Computed values

1. AgNiPt$_4$(101) in No. 123, 8.0 Å thick film: EAM (force field) γ$_{surf}$ 2.37 J/m^2
2. CdHgMg$_2$Se$_4$(010) in No. 8, 6.4 Å thick film: PET-OMat-S (machine-learned potential) γ$_{surf}$ 0.34 J/m^2
3. V3Mo3Al in P-1, (100) surface, 10.2 Å film: GGA-PBEsol γ$_{surf}$ 2.82 J/m^2
4. Hf5Ru4In in P4/mmm, (110) surface, 6.7 Å film: GGA-PBEsol γ$_{surf}$ 2.20 J/m^2
5. AsC$_2$Hf$_4$S(11-20) in No. 187, 5.0 Å thick film: optB88-vdW (remark: doubtful: it includes the strain energy of another functional's geometry) γ$_{surf}$ 2.52 J/m^2
6. CeTi2O6 in P-31m, (11-20) surface, 10.1 Å film: r²SCAN γ$_{surf}$ 1.09 J/m^2
7. CrO$_3$Sc(001) in No. 62, 10.0 Å thick film: r²SCAN (remark: not the ground state) γ$_{surf}$ 1.91 J/m^2
8. AlBiO$_4$(100) in No. 65, 13.0 Å thick film: GGA-PBEsol γ$_{surf}$ 1.43 J/m^2
9. Pd6Cu2Ge in P-62m, (10-10) surface, 18.8 Å film: MACE-MPA-0 (machine-learned potential) γ$_{surf}$ 1.35 J/m^2
10. CuMg$_5$(10-10) in No. 189, 13.8 Å thick film: GGA-PBEsol γ$_{surf}$ 0.88 J/m^2
11. Ba2As in Fm-3m, (110) surface, 10.9 Å film: GGA-PBEsol γ$_{surf}$ 0.47 J/m^2
12. AsSc$_3$Se$_2$(010) in No. 12, 17.2 Å thick film: vdW-DF2 (remark: doubtful: it includes the strain energy of another functional's geometry) γ$_{surf}$ 1.02 J/m^2
13. CaMg$_5$P$_4$(11-20) in No. 164, 6.3 Å thick film: BEEF-vdW γ$_{surf}$ 0.99 J/m^2
14. ordered Sr$_{0.75}$Ca$_{0.25}$S(110) in No. 123, 5.9 Å thick film: AM05 (remark: doubtful: it includes the strain energy of another functional's geometry) γ$_{surf}$ 0.43 J/m^2
15. As$_4$Hg$_2$SiSn(100) in No. 82, 6.0 Å thick film: GGA-PBEsol γ$_{surf}$ 0.44 J/m^2
16. AtFr(110) in No. 221, 16.5 Å thick film: GGA-PBEsol γ$_{surf}$ 0.12 J/m^2
17. SnZr$_2$(101) in No. 139, 13.8 Å thick film: PET-MAD-S 1.6 (machine-learned potential) γ$_{surf}$ 1.85 J/m^2
18. Ca$_4$MgTe$_5$(11-20) in No. 166, 8.8 Å thick film: rSCAN (remark: doubtful: it includes the strain energy of another functional's geometry) γ$_{surf}$ 0.59 J/m^2
19. Pd$_2$SnTi$_2$(0001) in No. 166, 14.2 Å thick film: MACE-MPA-0 (machine-learned potential) γ$_{surf}$ 1.40 J/m^2
20. AgIn$_4$(100) in No. 87, 6.9 Å thick film: PET-OMAD-S (machine-learned potential) γ$_{surf}$ 0.41 J/m^2
21. MgGa2 in P63/mmc, (0001) surface, 6.8 Å film: r²SCAN (remark: doubtful: the cells may differ in a second way, such as a distortion that only some of them made, so their differences needn't come from the stated change) γ$_{surf}$ 1.42 J/m^2
22. Ba$_3$N$_2$OZn(110) in No. 123, 5.7 Å thick film: HSE γ$_{surf}$ 0.29 J/m^2
23. Ba$_2$Bi$_2$Sn(100) in No. 127, 8.4 Å thick film: r²SCAN (remark: doubtful: the reference from which the result counts may be unsound) γ$_{surf}$ 0.43 J/m^2
24. GaB2As2Sb in Imm2, (100) surface, 5.3 Å film: r²SCAN+SOC (remark: doubtful: it includes the strain energy of another functional's geometry) γ$_{surf}$ 0.81 J/m^2
25. CoLa$_3$(100) in No. 62, 6.9 Å thick film: SevenNet-l3i5 (machine-learned potential) γ$_{surf}$ 0.56 J/m^2
26. Pd2Cu2InSn in I4mm, (100) surface, 5.6 Å film: SevenNet-0 (machine-learned potential) γ$_{surf}$ 1.00 J/m^2
27. Ba$_2$Ga$_3$Si(11-20) in No. 187, 8.6 Å thick film: BLYP (remark: doubtful: it includes the strain energy of another functional's geometry) γ$_{surf}$ 0.49 J/m^2
28. Bi$_5$InMg$_6$(010) in No. 2, 13.1 Å thick film: r²SCAN γ$_{surf}$ 0.39 J/m^2
29. Ag$_3$W$_5$(010) in No. 71, 11.3 Å thick film: EAM (force field) γ$_{surf}$ 1.55 J/m^2
30. Ti6ZnAs2 in P-62m, (10-10) surface, 17.8 Å film: HSE12s (remark: doubtful: it includes the strain energy of another functional's geometry) γ$_{surf}$ 2.14 J/m^2
31. CoNiPt$_2$(11-20) in No. 166, 4.0 Å thick film: PET-OMat-S (machine-learned potential) γ$_{surf}$ 2.12 J/m^2
32. In$_5$NP$_4$(11-20) in No. 160, 8.1 Å thick film: r²SCAN+D3(BJ)-ATM γ$_{surf}$ 0.69 J/m^2